{"formula": "InTe", "sg": "P63/mmc", "case": "sheet, 1 layer", "xc": "PBE+D3(BJ)", "cleavage energy E_cl [J m⁻²]": 0.30}
{"formula": "AuAlTe2", "sg": "R3m", "case": "Pb substituting for Al, 1 in 7", "xc": "DFT-PBEsol", "average DOS within approximately ±0.4 eV of the Fermi level [states/eV per atom]": 0.156}
{"formula": "TiVRuC", "sg": "P-3m1", "case": "Cl substituting for C (next to 6 Ti), 1 in 8", "xc": "PET-OMAD-S (machine-learned potential)", "substitutional energy [eV]": 1.61}
{"formula": "SnSi3Ge4", "sg": "Amm2", "xc": "DFT-PBE", "mean nearest-neighbour (NN) distance of silicon for a coordination number of 6 [Å]": 2.748}
{"formula": "trigonal Ga₃PAs₂", "sg": "P3m1", "case": "bismuth replacing arsenic (BiAs) (site 1 of 2), under +0.5% of biaxial strain in the (0001) plane ({111} on the underlying cubic axes), 5.56% Bi", "xc": "DFT (r2SCAN)", "calculated widest gap in the density of states around E_F [eV]": 0.932, "calculated E_gap (HOMO-LUMO) [eV]": 0.932}
{"formula": "rock-salt BaSe", "case": "(001) face, 16.4 Å film", "experiment": "bulk BaSe (NaCl structure, Fm-3m): smallest direct gap 3.66 eV (2 K, at X)", "xc": "HSE06+D3(BJ)", "calculated minimum vertical band gap [eV]": 2.661}
{"formula": "In3P2As", "sg": "Imm2", "case": "(010) surface, 12.8 Å film", "xc": "PET-MAD-S 1.6+D3(BJ) (machine-learned potential)", "surface formation energy [J m⁻²]": 0.85}
{"formula": "Sn3CGe2", "sg": "P3m1", "case": "(11-20) surface, 6.1 Å film", "xc": "DFT-PBE", "remark": "doubtful: it includes the strain energy of another functional's geometry", "surface formation energy [J m⁻²]": 0.31}
{"formula": "galena (PbS)", "sg": "Fm-3m", "case": "(110) surface, 6.3 Å film", "xc": "DFT (r2SCAN)", "remark": "doubtful: it includes the strain energy of another functional's geometry", "surface formation energy [J m⁻²]": 0.67}
{"formula": "Al3GaTe4", "sg": "I-42m", "xc": "PET-MAD-S 1.6 (machine-learned potential)", "mean atomic volume [Å³/atom]": 27.9}
{"formula": "Hg2ZnTe3", "sg": "Cc", "xc": "PET-MAD-S 1.6 (machine-learned potential)", "E_form [eV per atom]": -0.34}
{"formula": "monoclinic InSc₂N₃", "sg": "C2/m", "case": "carbon replacing nitrogen (CN) (site 4 of 4), 8.33% C", "xc": "hybrid DFT (HSE06)", "calculated widest gap in the density of states around E_F [eV]": 0.699, "calculated E_gap (HOMO-LUMO) [eV]": 0.000, "net spin magnetic moment per cell [Bohr magnetons]": 1, "max. atomic spin moment m_s [Bohr magnetons]": 0.300}
{"formula": "cubic SrBa", "sg": "Pm3̄m", "case": "potassium replacing barium (KBa), 1 in 16", "xc": "DFT (r2SCAN)", "remark": "doubtful: it includes the strain energy of another functional's geometry", "substitutional energy [eV]": 0.41}
{"formula": "rhombohedral BiSbI₆", "sg": "R3", "case": "two-dimensional structure, 1 layer", "xc": "PBE+D3", "ionization potential [eV]": 6.20}
{"formula": "Sn2Sb2Se5", "sg": "Cm", "case": "(010) surface, 8.9 Å film", "xc": "DFT (r2SCAN)", "electron affinity [eV]": 4.56}
{"formula": "monoclinic AlGaN₂", "sg": "Cm", "case": "(010) face, 7.9 Å film", "xc": "DFT-PBE", "electron affinity [eV]": 3.61}